[transition-state theory on rev-vdW-DF2//r2SCAN+rVV10] amorphous SiO2 with 4.1 OH/nm², reaction O-H* + Ru(EtCp)2 → O-Ru(EtCp)* + EtCpH (Ru(EtCp)2 = bis(ethylcyclopentadienyl)ruthenium) at a full inhibitor layer of butanoic acid (bound by nPrCOOH + OH* → C4H7O2* + H2O; 3.4 per nm²), less one molecule per cell,, 1.45 nm² surface unit cell, gas-phase pressure of 10 Pa (remark: not checked against measurements; one patch of a glass that a learned potential made; the separated products may be too high; the slab has a lower form; with estimated vibrations): −kB d ln k_des/d(1/T) of the gaseous product at 250 °C = 1.00 eV, log10 of the first-order rate constant for desorption of the gaseous product in s⁻¹ at 250 °C = 8.1
[transition-state theory on optB88-vdW//r2SCAN+rVV10] amorphous Si3N4, surface groups: 4.3 NH2/nm² + 4.3 NH/nm², reaction [C5H7O2]* + Ru(dmbd)(CO)3 → [C5H7O2]Ru(dmbd)(CO)2* + CO (Ru(dmbd)(CO)3 = tricarbonyl(2,3-dimethylbutadiene)ruthenium) at a full inhibitor layer of acetylacetone (enol) (bound by Hacac + NH2* → C5H7O2* + NH3; 3.4 per nm²), 1.16 nm² surface unit cell, gas-phase pressure of 10 Pa (remark: not checked against measurements; its edge-sharing tetrahedra may be unusually reactive; one patch of a glass that a learned potential made; the slab has a lower form; with estimated vibrations): −kB d ln k_des/d(1/T) of the gaseous product at 250 °C = 0.28 eV, log10 of the first-order rate constant for desorption of the gaseous product in s⁻¹ at 250 °C = 9.9